At the optB88-vdW//rev-vdW-DF2 level, CH$_3$CH$_2$CH$_2$ adspecies on the Si termination of TaSi$_2$(10$\bar{1}$2) (remark: the same calculation in rev-vdW-DF2 missed its lab check) shows a formation energy (reference species: CH$_4$(g), H$_2$(g)) of 1.17 eV.